Simulation summary

r2SCAN meta-GGA predicts that ordered ZnS0.5Se0.5 (space group P3m1) (remark: doubtful: it includes the strain energy of another functional's geometry) has a formation energy of -0.90 eV per atom.
DFT (PBE) gives CoNiSi (space group F-43m) (remark: doubtful) a formation energy of -0.02 eV per atom.
MACE-MPA-0 (machine-learned potential) predicts that Bi2O6PbZr (space group Pmm2) has a formation energy of -1.82 eV per atom.
DFT (PBEsol) predicts that Ba2FeO6Ta (space group P4/mmm) (remark: not the ground state; doubtful: it includes the strain energy of another functional's geometry) has a formation energy of -2.61 eV per atom.
r2SCAN meta-GGA gives Fe9PdPt2 (space group P4/mmm) (remark: doubtful: it includes the strain energy of another functional's geometry) a formation energy of -0.10 eV per atom.
DFT (PBE) gives Ta3Ti5Si8 (space group Pmm2) a formation energy of -0.42 eV per atom.
vdW-DF predicts that CaF2 (space group Pmc21) has a formation energy of -4.21 eV per atom. As measured, CaF2 (Fm-3m) has a formation enthalpy of -1220 kJ/mol, or -4.215 eV/atom (298 K).
WC gives As3Ga5InSb3 (space group P3m1) a formation energy of -0.16 eV per atom.
SCAN gives AlFeLa2O6 (space group C2/m) (remark: doubtful: it includes the strain energy of another functional's geometry) a formation energy of -3.28 eV per atom.
r2SCAN meta-GGA gives ScAlN2 (space group P3m1) a formation energy of -1.69 eV per atom.
DFT (PBE) gives ordered Sn0.25Si0.75O2 (space group P3m1) a formation energy of -2.34 eV per atom.
DFT (PBE) gives TaVS5 (space group C2/m) a formation energy of -0.56 eV per atom.